First-principles data

| Crystal | System | Method | Remark | Result |
|---|---|---|---|---|
| F-for-O substitution in amorphous In-Zn oxide with 1 In to every 3 Zn | O site originally coordinated by three Zn (1.95, 1.99, 2.04 Å) and one In (2.08 Å), E_F at the CBM, referenced to ½F₂ and ½O₂ | HSE06 (relaxed in HSE06) | a learned potential made the glass; not checked against measurements; one site in one model; may include the glass's own relaxation; includes a lasting rearrangement of the glass | charged-state formation energy (q = +1) -1.59 eV |
| interstitial O in amorphous In-Ga-Zn oxide (In:Ga:Zn = 1:1:2) | at a site where it rests at charge 0 as a peroxide ion, with O bonded to Zn at 1.97 Å, In at 2.17 Å, and O bonded to Zn at 2.06 Å, Zn at 2.06 Å, Zn at 2.41 Å, Fermi level at the conduction band minimum, against ½O2 | DFT (r2SCAN) | a learned potential made the glass; not checked against measurements, and a related check on crystals missed; one site in one model | charged-state formation energy (q = 0) 0.65 eV; charged-state formation energy (q = -2) -0.58 eV |